DFT results

## C10H10Cl6N2Pt [Ibam]
r²SCAN+rVV10 results
2p-projected electron count per C site in the occupied bands: 2.7
occupied C 2p band center relative to the valence band maximum: -5.25 eV
3p-projected electron count per Cl site in the occupied bands: 5.4
occupied Cl 3p band center relative to the valence band maximum: -1.72 eV

## At5NaRb4 [R-3m]
r²SCAN+rVV10 results
mean Rb Bader volume: 31.0 Å3
mean Na Bader volume: 11.5 Å3
mean At Bader volume: 69.2 Å3

## CaAg(CO3)2 [C2/c]
r²SCAN results
4d-projected electron count per Ag site in the occupied bands: 9.5
occupied Ag 4d band center relative to the valence band maximum: -2.58 eV
2p-projected electron count per C site in the occupied bands: 1.4
occupied C 2p band center relative to the valence band maximum: -6.55 eV
2p-projected electron count per O site in the occupied bands: 4.8
occupied O 2p band center relative to the valence band maximum: -3.76 eV

## Ca2HfRh5Si2 [P4/mbm]
r²SCAN results
5d-projected electron count per Hf site in the occupied bands: 2.8
barycentre of the filled part of the Hf 5d band referenced to the Fermi energy: -2.66 eV
4d-projected electron count per Rh site in the occupied bands: 8.5
barycentre of the filled part of the Rh 4d band referenced to the Fermi energy: -2.87 eV
3p-projected electron count per Si site in the occupied bands: 2.8
barycentre of the filled part of the Si 3p band referenced to the Fermi energy: -4.30 eV

## C14H24LiP [P-1]
r²SCAN+rVV10 results
atomic volume: 8.4 Å³/atom

## BaSe3V [Cmc21]
HSE results
calculated Eg: 0.17 eV

## Nd2O6Rb3Sm [C2/m]
HSE results
remark: 4f levels left out
calculated direct band gap: 4.93 eV

## CsBiS2 [R-3m]
r²SCAN+rVV10 shifted to the HSE06 gap results
refractive index in the long-wavelength limit: 2.71
clamped-ion dielectric permittivity ε(∞): 7.36
optical constant n at 589 nm: 3.01
birefringence in the long-wavelength limit: 0.203
refractive-index anisotropy at 589 nm: 0.305
direct optical absorption onset E_onset at 1 μm⁻¹: 2.68 eV

## Au2RhZr [I-4m2]
r²SCAN results
Rh–Au nearest-neighbor distance: 2.88 Å
Zr–Au nearest-neighbor distance: 2.88 Å

## Br5PuTl [C2/c]
r²SCAN+rVV10 results
magnetization M: 0.57 μ_B/atom

## Ag3CeCl7 [Cm]
r²SCAN+rVV10 results
calculated direct band gap: 0.41 eV

## BaO3Sn [C2/c]
r²SCAN results
hull distance: 136 meV/atom
atomization energy per atom: 5.09 eV per atom
crystallographic density Dx: 6.06 g/cm3
formation energy with SOC: -2.323 eV per atom
measured: BaO3Sn (cubic, Pm-3m): density 7.24 g/cm³ (298 K)